According to ωB97X-D3(BJ), gaseous SiHClI2 (name: chlorodiiodosilane) has an angle H-Si-I of 109 deg and an angle subtended at Si by two I atoms of 110 deg.